Computed values

| Formula | Symmetry | Theory | Remark | E_form [eV atom⁻¹] |
|---|---|---|---|---|
| PbZn₃S₃Te | R3m | PBEsol+D3 | doubtful: it includes the strain energy of another functional's geometry | -0.5 |
| Be₂SnPbP₄ | I-4 | optPBE-vdW | - | -0.2 |
| TaNiGa2 | P4/mmm | MS2 | - | -0.3 |
| SnHg₂ZnTe₄ | P-4m2 | DFT (r2SCAN) | - | -0.2 |